Simulation summary

compound; symmetry; system; functional; result
marcasite-type OsP₂; -; +1.6% uniaxial strain along [010]; PBE; "maximum distance from Os to its first-shell neighbors 2.400 Å; average lateral strain -0.253 %"
B8 Os1 Rh3; #38; -2.4% biaxial strain in the (001) plane; LDA; "maximum distance from Os to its first-shell neighbors 2.237 Å; ε⊥ (normal to the (001) plane) 1.236 %"
Os2 Re1 Si2 Y1; #65; at 6 GPa; PBE; "maximum distance from Os to its first-shell neighbors 2.758 Å; volumetric change -2.609 %"
K2OsCl4Br2; Imm2; at 0.5 GPa; PBEsol; "maximum distance from Os to its first-shell neighbors 2.461 Å; volumetric change -2.777 %"